| Formula | Space group | Case | Functional | Remark | Result |
|---|---|---|---|---|---|
| Zr₂TiN | Immm, No. 71 | (100) facet, film thickness 6.6 Å | MACE-MPA-0 (machine-learned potential) | - | surface energy 1.93 J/m2 |
| WPt₆Zn | P4/mmm, No. 123 | neutral Pt-on-Zn antisite (Pt(Zn)), 32-atom host supercell | AM05 | - | density of states within about 0.4 eV of the Fermi level 0.684 states/eV per atom |
| Ge₃As₂P | C2/m, No. 12 | - | r²SCAN+D3(BJ) | - | volume 22.6 Å³/atom |
| BaSr₄Ca₈ | C2/m, No. 12 | (100) facet, film thickness 18.9 Å | MACE-MPA-0 (machine-learned potential) | - | surface energy 0.41 J/m2 |
| ScHfAg | Pnma, No. 62 | - | MACE-MPA-0 (machine-learned potential) | - | bulk modulus 82 GPa |
| LiCaCoH₆ | F4̄3m, No. 216 | (110) facet, film thickness 4.7 Å | GGA-PBEsol | - | ionization potential 4.66 eV |
| Ta₂VMn₃ | P6₃/mmc, No. 194 | - | r²SCAN | doubtful | lattice constant a 4.994 Å; lattice constant c 7.807 Å; density 11.38 g/cm³; mean distance to the nearest neighbour 2.564 Å; mean distance from Mn to its 12 nearest neighbours 2.675 Å |
| Fe₃Co₂Ga | C2/m, No. 12 | - | HSE | - | volume 12.4 Å³/atom |
| In₃AlN₂As₂ | Cm, No. 8 | substitutional Ge impurity at the In site (Ge(In)) (next to 1 N), site fraction 1/12 | r²SCAN+rVV10 | - | substitution energy -0.12 eV |
| Sc₃ZrSn₂N₂ | P3m1, No. 156 | neutral Sn vacancy (V(Sn)) (next to 3 Sc, 6 Sn and 3 Zr), 32-atom supercell, elemental reference states | GGA-PBEsol | - | formation energy 2.45 eV |
| Ag₂Te₃Mo₃O₁₆ | C2, No. 5 | neutral O vacancy (V(O)) (site 3 of 8), 24-atom host supercell | r²SCANh | - | theoretical gap between filled and empty levels 1.784 eV; net spin moment of the cell 2 μB |
| RhCu₂Al₄ | Cmmm, No. 65 | neutral Al-on-Rh antisite (Al(Rh)), 42-atom supercell, elemental reference states | GGA-PBEsol | doubtful | formation energy 2.99 eV |